Within PBE, ordered Mg0.25Cd0.75S in R3m (uniaxial strain ε = +0.8% along [0001]) (remark: doubtful: the differences between the cells may be largely numerical noise or rounding) is found to have a hole mass (harmonic mean over directions) of 0.419 m_e.
Within r²SCAN, ordered Ta1.5Nb0.5O5 in Pmm2 (+4.5% uniaxial deformation along [001], cell otherwise fixed) is found to have a hole mass (harmonic mean over directions) of 2.032 m_e, an energy relative to the unstrained cell of 27.21 meV/atom and a uniaxial stress, positive in tension of 10.06 GPa.
Within SCAN, Al3N2P in Cmc21 (remark: doubtful) is found to have a hole mass (harmonic mean over directions) of 1.012 m_e.
ordered Cs0.75Rb0.25Cl in Cmmm was studied in PBE (remark: doubtful), where its hole mass (harmonic mean over directions) equals 1.567 m_e.
Within GLLB-SC, 8H-SZn ((0001) plane strained biaxially by +2%, remaining dimensions unchanged) is found to have a hole mass (harmonic mean over directions) of 0.449 m_e. When unstrained SZn (phase not stated) is measured, the hole mass is 0.59 m_e.
Within PBEsol, LaSc5GaN7 in Cm is found to have a hole mass (harmonic mean over directions) of 0.736 m_e.
alpha-H2Mg (under 16 GPa pressure) was studied in vdW-DF-C09, where its hole mass (harmonic mean over directions) equals 0.879 m_e.
LiMgP in P4/nmm was studied in PW91, where its hole mass (harmonic mean over directions) equals 0.572 m_e.
C9Ge5SiSn3 in P31m was studied in PBEsol, where its hole mass (harmonic mean over directions) equals 0.371 m_e.
Within r²SCAN, Cl6Cs2Ti in Fm-3m (under 4 GPa pressure) (remark: doubtful) is found to have a hole mass (harmonic mean over directions) of 1.515 m_e.
orthorhombic H2Sr was studied in PBEsol, where its hole mass (harmonic mean over directions) equals 2.425 m_e.
GaAl6Sb7 in I-4m2 (+1% biaxial strain in the (001) plane, other dimensions held) was studied in PBE, where its hole mass (harmonic mean over directions) equals 0.148 m_e.
ordered Hf0.5Ti0.5O2 in P-4m2 was studied in r²SCAN (remark: doubtful), where its hole mass (harmonic mean over directions) equals 1.227 m_e.
Ga3NSe3 in P-62m (at 3 GPa) was studied in PBE+D3(BJ), where its hole mass (harmonic mean over directions) equals 0.931 m_e.
Within LDA (VWN), F6K2Pd in Fm-3m (remark: doubtful) is found to have a hole mass (harmonic mean over directions) of 4.668 m_e.
Within PBEsol, BGaN4Sc2 in Pm is found to have a hole mass (harmonic mean over directions) of 1.151 m_e.
Ga5N6Y in P-3m1 was studied in r²SCAN, where its hole mass (harmonic mean over directions) equals 0.975 m_e.
monoclinic LiO2Y ((001)-plane biaxial strain: +1.2%) was studied in PBE (remark: doubtful), where its hole mass (harmonic mean over directions) equals 1.485 m_e.
Within PBE, C2SiTi in P3m1 is found to have a hole mass (harmonic mean over directions) of 1.588 m_e.
Within rev-vdW-DF2, PbS2Zn in R-3m ((0001)-plane biaxial strain: -1.5%) (remark: doubtful: the gap is so narrow that the bands may be inverted) is found to have a hole mass (harmonic mean over directions) of 0.236 m_e.
calomel (ClHg) ((100)-plane biaxial strain: -1%) was studied in LDA (remark: doubtful), where its hole mass (harmonic mean over directions) equals 0.724 m_e.
Within PBEsol, Al2As3Ga in Imm2 (uniaxial strain ε = -2.4% along [100]) is found to have a hole mass (harmonic mean over directions) of 0.183 m_e, an energy relative to the unstrained cell of 4.618 meV/atom and a uniaxial stress, positive in tension of -2.707 GPa.
Within PBE, Ge2N4Si in Pm (strained +2.4% in shear between [001] and [010]) (remark: doubtful) is found to have a hole mass (harmonic mean over directions) of 1.533 m_e.
AlBiO6Sr2 in Fm-3m (under 3 GPa pressure) was studied in rev-vdW-DF2 (remark: doubtful), where its hole mass (harmonic mean over directions) equals 0.969 m_e.